Calculated properties

trigonal ScZr2N3 (space group P-3m1), in the YZr2N3 lattice
functional: PET-OMat-S (machine-learned potential)
softest optical mode frequency at q = 0 (negative if unstable): 116.6 1/cm

orthorhombic VWMo2Si8 (space group Pmmm)
functional: PET-OMat-S (machine-learned potential)
softest optical mode frequency at q = 0 (negative if unstable): 151.6 1/cm

rhombohedral In7As2Bi5 (space group R3m)
functional: PET-MAD-S 1.6 (machine-learned potential)
softest optical mode frequency at q = 0 (negative if unstable): 17.86 1/cm

tetragonal Sn2C (space group I-4m2)
functional: DFT-PBEsol
softest optical mode frequency at q = 0 (negative if unstable): 27.44 1/cm

orthorhombic La2Pt2Al (space group Immm), in the La2Ni2Al lattice
functional: MACE-MPA-0 (machine-learned potential)
softest optical mode frequency at q = 0 (negative if unstable): 68.76 1/cm

BaS2 (space group Immm), +1.2% biaxial strain in the (010) plane
functional: GAM
softest optical mode frequency at q = 0 (negative if unstable): 88.03 1/cm

hexagonal Ba2Zn2Sb2O (space group P63/mmc)
functional: DFT-PBEsol
softest optical mode frequency at q = 0 (negative if unstable): 36.83 1/cm

trigonal CsK2I3 (space group P-3m1)
functional: hybrid DFT (HSE06)
softest optical mode frequency at q = 0 (negative if unstable): 35.13 1/cm

rhombohedral stannous selenide (space group R-3m)
functional: rVV10
softest optical mode frequency at q = 0 (negative if unstable): 48.84 1/cm

W2TaMo3 (space group P4mm)
functional: PET-OMat-S (machine-learned potential)
softest optical mode frequency at q = 0 (negative if unstable): 85.17 1/cm

monoclinic Sc2AgP2O (space group C2/m)
functional: DFT-PBEsol
softest optical mode frequency at q = 0 (negative if unstable): 92.71 1/cm

triclinic YVS4 (space group P-1), at p = 2 GPa
functional: r2SCAN+D3(BJ)
softest optical mode frequency at q = 0 (negative if unstable): 85.46 1/cm

hexagonal lanthanum sulfofluoride (space group P-6m2)
functional: DFT-PBEsol
softest optical mode frequency at q = 0 (negative if unstable): 137.4 1/cm
mean phonon thermal conductivity κ_ph at a temperature of 300 K: 6.742 W/(m·K)
basal-plane (⊥ c) lattice thermal conductivity at T = 300 K: 6.805 W/(m·K)
c-axis κ_lat at 300 K: 6.616 W/(m·K)
lattice thermal conductivity (κ_xx + κ_yy + κ_zz)/3 at 300 K with one isotope per element: 6.749 W/(m·K)

tetragonal Hf2WIn (space group P4/mmm)
functional: optB88-vdW
softest optical mode frequency at q = 0 (negative if unstable): 93.18 1/cm

MgYPt4 (space group F-43m)
functional: PET-OMat-S (machine-learned potential)
softest optical mode frequency at q = 0 (negative if unstable): 40.56 1/cm

trigonal Sn3Se4Te2 (space group P-3m1), in the Pt3Se4Te2 lattice
functional: r2SCAN+rVV10
softest optical mode frequency at q = 0 (negative if unstable): 41.80 1/cm